DFT results

## HfTi5Si6 in Pmmm, at 10 GPa
PBEsol results
density of electronic states g(E) within roughly 0.4 eV on either side of the Fermi level: 0.533 states/eV per atom

## TaNbC₂ in No. 44
PBE results
density of electronic states g(E) within roughly 0.4 eV on either side of the Fermi level: 0.725 states/eV per atom

## Ta₃Nb₅N₈ in No. 156, (0001)-plane biaxial strain: +1.5%
PBEsol results
density of electronic states g(E) within roughly 0.4 eV on either side of the Fermi level: 0.116 states/eV per atom
strain energy per atom: 11.38 meV atom⁻¹
average in-plane stress (tensile positive): 11.25 GPa

## Ta₃Nb₂VN₆ in No. 174, uniaxial strain ε = -0.5% along [0001]
PBE results
density of electronic states g(E) within roughly 0.4 eV on either side of the Fermi level: 0.166 states/eV per atom
strain energy per atom: 0.523 meV atom⁻¹
uniaxial stress σ (positive in tension): -2.900 GPa

## ZnNb₂Se₆ in No. 136, under 8 GPa
PBEsol results
density of electronic states g(E) within roughly 0.4 eV on either side of the Fermi level: 0.471 states/eV per atom

## In₂B₄N₃P₃ in No. 156
rev-vdW-DF2 results
remark: doubtful: the cells may differ in a second way, such as a distortion that only some of them made, so their differences needn't come from the stated change
density of electronic states g(E) within roughly 0.4 eV on either side of the Fermi level: 0.273 states/eV per atom

## RbFe₂Se₃ in No. 63, at the lattice parameters of CsFe₂Se₃
PBEsol results
density of electronic states g(E) within roughly 0.4 eV on either side of the Fermi level: 0.752 states/eV per atom
spin polarization P close to the Fermi level: 25.28 %
maximum local spin moment: 2.505 μB

## HfNbSi2O8 in P2, -1.2% uniaxial strain along [100]
PBE results
remark: doubtful: the average over energy may be far from the value at the Fermi level itself, and can even change the other way
density of electronic states g(E) within roughly 0.4 eV on either side of the Fermi level: 0.309 states/eV per atom

## Mg₅Co₉As₇ in No. 174
r²SCAN results
density of electronic states g(E) within roughly 0.4 eV on either side of the Fermi level: 0.683 states/eV per atom

## Hf₃Al₃C₅ in No. 194, (0001)-plane biaxial strain: -0.5%
r²SCAN results
density of electronic states g(E) within roughly 0.4 eV on either side of the Fermi level: 0.075 states/eV per atom

## HfMo₂N₃ in No. 12, C2/m ordering, 33% unlike pairs
PW91 results
density of electronic states g(E) within roughly 0.4 eV on either side of the Fermi level: 0.346 states/eV per atom

## Pt3NiSi4 in Pmc21, +0.75% biaxial strain in the (001) plane
PBE results
density of electronic states g(E) within roughly 0.4 eV on either side of the Fermi level: 0.289 states/eV per atom
average in-plane stress (tensile positive): 1.832 GPa

## Nb₂Re₂Se₇Te in No. 6, (001)-plane biaxial strain: +3%
revTPSS results
density of electronic states g(E) within roughly 0.4 eV on either side of the Fermi level: 0.582 states/eV per atom

## In₃Al₃N₂Sb₄ in No. 156
PBEsol results
density of electronic states g(E) within roughly 0.4 eV on either side of the Fermi level: 0.203 states/eV per atom

## Ag₉CuIn₂Sn₄ in No. 8, uniaxial strain ε = +3% along [100]
LDA results
density of electronic states g(E) within roughly 0.4 eV on either side of the Fermi level: 0.287 states/eV per atom

## HfTiSi₂ in No. 26, (001)-plane biaxial strain: +4.5%
revTPSS results
density of electronic states g(E) within roughly 0.4 eV on either side of the Fermi level: 0.352 states/eV per atom